First-principles data

Crystal  Symmetry  Case  Method  Result
Hf<sub>2</sub>GeSi<sub>3</sub>N<sub>8</sub>  Pm  -  PET-MAD-S 1.6+D3(BJ) (machine-learned potential)  largest normal-mode wavenumber at the simulation cell's Brillouin-zone center 1029 cm-1
Co<sub>3</sub>PdGeSi<sub>3</sub>  R3  Sb replacing Ge (SbGe), substitution level 1/4  PET-OMat-S (machine-learned potential)  substitutional energy 1.40 eV